{"formula": "silicon (space group Fd-3m) substitutionally doped with bismuth to 2.3×10²⁰ atoms/cm³ (0.463 atomic percent)", "case": "periodic array of neutral dopants, at the undoped r2SCAN lattice, site symmetry -43m", "xc": "r²SCAN", "remark": "not checked against measurements", "mean Bi nearest-neighbour bond length [Å]": 2.627, "displacement Δr of Bi relative to the host lattice site [Å]": 0.00, "⟨dNN⟩ of the replaced atom in the pure host [Å]": 2.357}
{"formula": "Bi-substituted 3C-SiC (F-43m, 0.926% of the Si sublattice, dopant concentration 4.5×10²⁰ cm⁻³)", "case": "periodic array of neutral dopants, at the undoped r2SCAN lattice, site symmetry -43m", "xc": "r²SCAN", "remark": "not checked against measurements", "mean Bi nearest-neighbour bond length [Å]": 2.141, "displacement Δr of Bi relative to the host lattice site [Å]": 0.00, "⟨dNN⟩ of the replaced atom in the pure host [Å]": 1.887}
{"formula": "InAs (space group F-43m) doped with Bi to 1.1×10²¹ cm⁻³ (6.25% substitution of As)", "case": "periodic array of neutral dopants, at the undoped r2SCAN+rVV10 lattice, site symmetry -43m", "xc": "r²SCAN", "remark": "not checked against measurements", "mean Bi nearest-neighbour bond length [Å]": 2.817, "displacement Δr of Bi relative to the host lattice site [Å]": 0.00, "⟨dNN⟩ of the replaced atom in the pure host [Å]": 2.634}